| compound | space group | method | magnetic moment [μB per atom] |
|---|---|---|---|
| Se4S4 | P2/c | r²SCAN+rVV10 | 0.0 |
| Cr3O5 | #15 | r²SCAN | 0.0 |
| Fe4YSr3O12 | #38 | r²SCAN+U | 0.4 |
| Al3Ni2Sc | #123 | r²SCAN | 0.0 |